First-principles data

Formula & System & Theory & Substitution energy [eV] \\
\hline
α-GeS & phosphorus dopant on a sulfur site (PS), substituted fraction x = 1/16 & rVV10 & 1.79 \\